Calculated properties

| crystal | symmetry | theory | remark | result | measured |
|---|---|---|---|---|---|
| HfZr$_3$Al$_4$ | Cm | DFT-r2SCAN | - | density 5.990 g/cc; average nearest-neighbor distance 2.757 Å; unit cell dimension a 6.679 Å; b-axis lattice constant 8.549 Å; unit-cell edge length c 5.687 Å; angle β between the conventional lattice vectors a and c 107.0 deg | - |
| SrCa$_5$Se$_6$ | C2/m | DFT-r2SCAN | - | density 3.916 g/cc; average nearest-neighbor distance 2.957 Å; unit cell dimension a 7.342 Å; b-axis lattice constant 12.72 Å; unit-cell edge length c 7.341 Å; angle β between the conventional lattice vectors a and c 109.5 deg | - |
| Zr$_3$GeO$_8$ | C2/m | DFT-r2SCAN | - | density 5.502 g/cc; average nearest-neighbor distance 1.981 Å; unit cell dimension a 9.419 Å; b-axis lattice constant 6.360 Å; unit-cell edge length c 4.779 Å; angle β between the conventional lattice vectors a and c 90.19 deg | - |
| Ge$_3$Sn$_2$Se$_4$Te | R3m | DFT-r2SCAN | - | density 5.668 g/cc; average nearest-neighbor distance 2.755 Å; unit cell dimension a 4.089 Å; unit-cell edge length c 54.56 Å; avg. NN distance at the Ge site (6 neighbors) 2.952 Å | - |
| MoPt$_2$Zn | P4/mmm | DFT-r2SCAN | - | density 15.61 g/cc; average nearest-neighbor distance 2.724 Å; unit cell dimension a 2.768 Å; unit-cell edge length c 7.659 Å; avg. NN distance at the Pt site (12 neighbors) 2.748 Å | - |
| SrThF$_6$ | R-3 | DFT-r2SCAN | - | density 3.568 g/cc; average nearest-neighbor distance 2.260 Å; unit cell dimension a 6.584 Å; unit-cell edge length c 16.13 Å; avg. NN distance at the F site (2 neighbors) 2.328 Å | - |
| potassium metagallate (KGaO$_2$) | P6$_3$/mmc | DFT-r2SCAN | - | density 4.857 g/cc; average nearest-neighbor distance 2.188 Å; unit cell dimension a 3.044 Å; unit-cell edge length c 12.00 Å; avg. NN distance at the Ga site (6 neighbors) 2.038 Å | KGaO2 (Pbca): density 3.78 g/cm³ |
| In$_6$NbSbTe$_4$ | C2/m | DFT-PBEsol | - | density 7.109 g/cc; average nearest-neighbor distance 2.930 Å; unit cell dimension a 23.25 Å; b-axis lattice constant 4.448 Å; unit-cell edge length c 6.453 Å; angle β between the conventional lattice vectors a and c 98.17 deg | - |
| CoNi$_2$AgAl$_4$ | P4/mmm | DFT-r2SCAN | - | density 6.419 g/cc; average nearest-neighbor distance 2.510 Å; unit cell dimension a 4.084 Å; unit-cell edge length c 6.082 Å; avg. NN distance at the Co site (8 neighbors) 2.471 Å | - |
| AuInAg$_2$ | P4/mmm | DFT-r2SCAN | - | density 11.70 g/cc; average nearest-neighbor distance 2.904 Å; unit cell dimension a 3.097 Å; unit-cell edge length c 7.808 Å; avg. NN distance at the Ag site (13 neighbors) 3.045 Å | - |
| zinc metasilicate (ZnSiO$_3$) | Amm2 | DFT-HSE06 | - | density 3.586 g/cc; average nearest-neighbor distance 1.698 Å; unit cell dimension a 2.885 Å; b-axis lattice constant 5.432 Å; unit-cell edge length c 8.360 Å; avg. NN distance at the Si site (4 neighbors) 1.649 Å | ZnSiO3 (amorphous): density 3.86 g/cm³ (glass) |
| Ba$_2$Mg$_3$CdSb$_4$ | C222 | DFT-r2SCAN | - | density 5.073 g/cc; average nearest-neighbor distance 3.054 Å; unit cell dimension a 6.447 Å; b-axis lattice constant 14.92 Å; unit-cell edge length c 6.447 Å; mean interatomic distance between magnesium and its 8 nearest neighbouring atoms 3.053 Å | - |
| BiYO$_3$ | R-3 | r²SCAN+D3(BJ) | - | density 7.551 g/cc; average nearest-neighbor distance 2.233 Å; unit cell dimension a 6.010 Å; unit-cell edge length c 14.59 Å; avg. NN distance at the Y site (6 neighbors) 2.287 Å | - |
| Mn$_3$Pt | P4mm | DFT-PBEsol | not the ground state | density 12.27 g/cc; average nearest-neighbor distance 2.489 Å; unit cell dimension a 3.621 Å; unit-cell edge length c 3.717 Å; avg. NN distance at the Pt site (12 neighbors) 2.585 Å | - |
| Ag3SeF | R3 | DFT-r2SCAN | - | density 6.924 g/cc; average nearest-neighbor distance 2.347 Å; unit cell dimension a 6.362 Å; unit-cell edge length c 8.655 Å; avg. NN distance at the Se site (6 neighbors) 2.624 Å | - |
| Y$_4$SeS$_3$Cl$_4$ | Fmm2 | HSE06+D3 | - | density 3.361 g/cc; average nearest-neighbor distance 2.682 Å; unit cell dimension a 8.005 Å; b-axis lattice constant 10.81 Å; unit-cell edge length c 15.36 Å; mean interatomic distance between sulfur and its 4 nearest neighbouring atoms 2.731 Å | - |
| La$_2$YLuO$_6$ | P-6m2 | DFT-r2SCAN | - | density 5.208 g/cc; average nearest-neighbor distance 2.312 Å; unit cell dimension a 6.129 Å; unit-cell edge length c 6.250 Å; mean interatomic distance between yttrium and its 6 nearest neighbouring atoms 2.300 Å; mean interatomic distance between lutetium and its 6 nearest neighbouring atoms 2.278 Å | - |
| SrCaMg4P2As2 | Cm | DFT-r2SCAN | - | density 3.114 g/cc; average nearest-neighbor distance 2.707 Å; unit cell dimension a 16.21 Å; b-axis lattice constant 4.326 Å; unit-cell edge length c 7.486 Å; angle β between the conventional lattice vectors a and c 117.5 deg | - |
| lanthana (La$_2$O$_3$) | Pnma | DFT-r2SCAN | - | density 6.830 g/cc; average nearest-neighbor distance 2.419 Å; unit cell dimension a 6.304 Å; b-axis lattice constant 3.600 Å; unit-cell edge length c 13.96 Å; mean radius of the first coordination shell around the lanthanum site 2.571 Å | La2O3 (hexagonal, P-3m1): density 6.57 g/cm³ (theoretical density) |
| NaPrSe$_2$ | R-3m | DFT-PBEsol | - | density 5.054 g/cc; average nearest-neighbor distance 2.951 Å; unit cell dimension a 4.218 Å; unit-cell edge length c 20.58 Å; avg. NN distance at the Pr site (6 neighbors) 2.922 Å | a = 4.268, c = 20.78 Å (α-NaFeO2 type, hexagonal axes) |
| ScTiIr$_2$ | Cmmm | DFT-r2SCAN | - | density 12.63 g/cc; average nearest-neighbor distance 2.739 Å; unit cell dimension a 6.095 Å; b-axis lattice constant 6.781 Å; unit-cell edge length c 3.037 Å; avg. NN distance at the Ti site (14 neighbors) 2.919 Å | - |
| MnGe$_4$S$_2$Se$_3$ | R3m | DFT-PBEsol | not the ground state | density 5.346 g/cc; average nearest-neighbor distance 2.648 Å; unit cell dimension a 3.841 Å; unit-cell edge length c 47.15 Å; avg. NN distance at the Mn site (3 neighbors) 2.510 Å | - |
| HfSnS2Se2 | Cm | r²SCAN+D3(BJ) | - | density 5.851 g/cc; average nearest-neighbor distance 2.578 Å; mean interatomic distance between hafnium and its 6 nearest neighbouring atoms 2.622 Å | - |
| Au$_2$Sn | P4/nmm | DFT-PBEsol | - | density 14.16 g/cc; average nearest-neighbor distance 2.761 Å; unit cell dimension a 4.212 Å; unit-cell edge length c 6.779 Å; mean radius of the first coordination shell around the gold site 2.928 Å | - |
| Sc2InYN4 | P2/m | DFT-r2SCAN | - | density 5.771 g/cc; average nearest-neighbor distance 2.292 Å; unit cell dimension a 5.665 Å; b-axis lattice constant 3.297 Å; unit-cell edge length c 5.725 Å; angle β between the conventional lattice vectors a and c 109.8 deg | - |
| Sn2PbC | I-42d | DFT-r2SCAN | - | density 7.598 g/cc; average nearest-neighbor distance 2.413 Å; unit cell dimension a 5.994 Å; unit-cell edge length c 11.11 Å; mean interatomic distance between carbon and its 4 nearest neighbouring atoms 2.253 Å | - |
| Al$_7$NAs$_6$ | R3m | DFT-r2SCAN | - | density 3.687 g/cc; average nearest-neighbor distance 2.332 Å; unit cell dimension a 3.902 Å; unit-cell edge length c 66.86 Å; mean radius of the first coordination shell around the aluminum site 2.388 Å | - |
| Ca$_2$La$_2$Zn | Cmcm | DFT-r2SCAN | - | density 4.133 g/cc; average nearest-neighbor distance 3.277 Å; unit cell dimension a 5.416 Å; b-axis lattice constant 23.96 Å; unit-cell edge length c 5.243 Å; mean interatomic distance between calcium and its 12 nearest neighbouring atoms 3.710 Å | - |
| HgPt$_3$Al$_8$ | Pm-3m | DFT-r2SCAN | - | density 7.762 g/cc; average nearest-neighbor distance 2.567 Å; unit cell dimension a 5.984 Å; avg. NN distance at the Hg site (8 neighbors) 2.711 Å | - |
| Pd4Ga | Cmmm | DFT-r2SCAN | - | density 10.41 g/cc; average nearest-neighbor distance 2.495 Å; unit cell dimension a 3.997 Å; b-axis lattice constant 10.09 Å; unit-cell edge length c 3.919 Å; avg. NN distance at the Ga site (8 neighbors) 2.496 Å | - |
| BiSb$_3$Te$_4$S$_2$ | Pm | r²SCAN+D3(BJ) | - | density 6.280 g/cc; average nearest-neighbor distance 2.917 Å; unit cell dimension a 7.248 Å; b-axis lattice constant 4.176 Å; unit-cell edge length c 10.32 Å; angle β between the conventional lattice vectors a and c 103.5 deg | - |
| ScIn$_3$O$_6$ | P-6m2 | DFT-HSE06 | - | density 6.146 g/cc; average nearest-neighbor distance 2.106 Å; unit cell dimension a 3.474 Å; unit-cell edge length c 12.55 Å; mean radius of the first coordination shell around the indium site 2.191 Å | - |